First-principles data

Task: estimate the r2SCAN result for perovskite PbRuO3 (space group Pnma).
Answer: rigidity modulus 60 GPa and elastic modulus 164 GPa

Q: What does a search for hops corrected in HSE06 (with a learned potential, which alone relaxed some or all structures) give for NiGaCrO4 (space group P4122) (ion: Cu, by: interstitial, directions: 1) (remark: here with no correction for the supercell's size)?
A: The copper interstitial migration energy along the most favorable pathway (HSE06) is 0.243 eV.

Task: estimate the the study of adsorption in BEEF-vdW (on RPBE's structures) result for the (1 1 6) surface plane of MnNi2 (space group I41/amd).
Answer: standard deviation of the hydrogen adsorption energy over the BEEF-vdW ensemble 0.08 eV, standard deviation of the nitrogen adsorption energy over the BEEF-vdW ensemble 0.32 eV and spread of the difference between the H* and N* binding energies across the BEEF-vdW ensemble 0.27 eV

Task: estimate the r2SCAN+rVV10 result for CuTa2Te4 (space group Pm).
Answer: rigidity modulus 36 GPa and elastic modulus 93 GPa